[PBEsol at r2SCAN's lattice] HfZrO4 [Pc], N on O's site next to Sc on Hf's site, polar orthorhombic phase, Hf and Zr in alternate (001) planes, charge +1, at a 3-fold site of O, C1 symmetry: bond length N-O (at the defect) = 1.385 Å
[HSE06 ΔSCF on r2SCAN+rVV10 geometries] bare, unpassivated (10-10) AlN, surface Al atom (bonded to 3 N, and to I of the adsorbate; level with the adsorbate-free surface's top heavy atom) beside intact adsorbed SiH2I2, areal coverage of 1.08 per square nanometer (remark: its lab check passed, but had no case like this; at best metastable, as a reacted form is lower): core-level Al 2p3/2 binding-energy shift (relative to the substrate's own line) = 0.46 eV